r2SCAN+SOC run on C13H12BF2N3 (P-1) finished: valence-band spin splitting = 0.00 meV, valence-band spin-splitting coefficient α = 0.00 eV Å, conduction band spin-splitting energy = 0.00 meV, conduction band spin splitting parameter αc = 0.00 eV Å
r2SCAN+SOC run on C9H6BrNO (P2_1/c) finished: valence-band spin splitting = 0.00 meV, valence-band spin-splitting coefficient α = 0.00 eV Å, conduction band spin-splitting energy = 0.00 meV, conduction band spin splitting parameter αc = 0.00 eV Å
r2SCAN+SOC run on tetrahydroxydiboron (H4B2O4) (P2_1/c) finished: valence-band spin splitting = 0.00 meV, valence-band spin-splitting coefficient α = 0.00 eV Å, conduction band spin-splitting energy = 0.00 meV, conduction band spin splitting parameter αc = 0.00 eV Å
r2SCAN+SOC run on LaSc(PO4)2 (P-3m1) finished: valence-band spin splitting = 0.00 meV, valence-band spin-splitting coefficient α = 0.00 eV Å, conduction band spin-splitting energy = 0.00 meV, conduction band spin splitting parameter αc = 0.00 eV Å
r2SCAN+SOC run on Tl2HgF4 (Cmmm) finished: valence-band spin splitting = 0.00 meV, valence-band spin-splitting coefficient α = 0.00 eV Å, conduction band spin-splitting energy = 0.00 meV, conduction band spin splitting parameter αc = 0.00 eV Å
r2SCAN+SOC run on In3GaO6 (R-3) finished: valence-band spin splitting = 0.00 meV, valence-band spin-splitting coefficient α = 0.00 eV Å, conduction band spin-splitting energy = 0.00 meV, conduction band spin splitting parameter αc = 0.00 eV Å
r2SCAN+SOC run on Ba7Sc6Al2O19 (P6_3/mmc) finished: valence-band spin splitting = 0.00 meV, valence-band spin-splitting coefficient α = 0.00 eV Å, conduction band spin-splitting energy = 0.00 meV, conduction band spin splitting parameter αc = 0.00 eV Å
r2SCAN+SOC run on C3H14Cl5N (Cc) finished: valence-band spin splitting = 12 meV, valence-band spin-splitting coefficient α = 0.15 eV Å, conduction band spin-splitting energy = 0.00 meV
r2SCAN+SOC run on NaBaSb (P-62m) finished: valence-band spin splitting = 0.00 meV, conduction band spin-splitting energy = 0.00 meV
r2SCAN+SOC run on SrB2S3O13 (Pnma) finished: valence-band spin splitting = 0.00 meV, valence-band spin-splitting coefficient α = 0.00 eV Å, conduction band spin-splitting energy = 0.00 meV, conduction band spin splitting parameter αc = 0.00 eV Å
r2SCAN+SOC run on BaPbTeSe (P4/mmm) finished: valence-band spin splitting = 0.00 meV, valence-band spin-splitting coefficient α = 0.00 eV Å, conduction band spin-splitting energy = 0.00 meV, conduction band spin splitting parameter αc = 0.00 eV Å
r2SCAN+SOC run on SrAl2Te4 (I4/m) finished: valence-band spin splitting = 0.00 meV, valence-band spin-splitting coefficient α = 0.00 eV Å, conduction band spin-splitting energy = 0.00 meV, conduction band spin splitting parameter αc = 0.00 eV Å
r2SCAN+SOC run on SbF4 (P2_1/c) finished: valence-band spin splitting = 0.00 meV, valence-band spin-splitting coefficient α = 0.00 eV Å, conduction band spin-splitting energy = 0.00 meV, conduction band spin splitting parameter αc = 0.00 eV Å
r2SCAN+SOC run on C6H20N2O9Pt (P-1) finished: valence-band spin splitting = 0.00 meV, valence-band spin-splitting coefficient α = 0.00 eV Å, conduction band spin-splitting energy = 0.00 meV, conduction band spin splitting parameter αc = 0.00 eV Å
r2SCAN+SOC run on KTa(AsO4)2 (C2/m) finished: valence-band spin splitting = 0.00 meV, valence-band spin-splitting coefficient α = 0.00 eV Å, conduction band spin-splitting energy = 0.00 meV, conduction band spin splitting parameter αc = 0.00 eV Å
r2SCAN+SOC run on AlS (Imm2) finished: valence-band spin splitting = 23 meV, conduction band spin-splitting energy = 5 meV